First-principles data

With DFT (r2SCAN), we obtain for Mg4Rh7P6(100) surface (space group Im-3m) (Mg4Rh2-terminated, with P beneath) a work function of 4.16 eV. Calculations on alpha-MnMoO4(010) surface (space group C2/m) (terminated by 2 O (out of 6 O), with Mn, a half layer of Mo, 4 O (out of 6 O) and Mn2Mo2O4 beneath, from the bulk band edges) with r²SCAN+U yield an EA of 3.23 eV.